crystal & symmetry & functional & result \\
\hline
AlTe & C2/m & r2SCAN+rVV10 & average volume of aluminum atoms by Bader partitioning 11.8 Å3; average volume of tellurium atoms by Bader partitioning 51.9 Å3 \\
VCs$_{2}$I$_{4}$Br$_{2}$ & P-1, no. 2 & r2SCAN+U+rVV10 & J$_{s}$ 0.034 T \\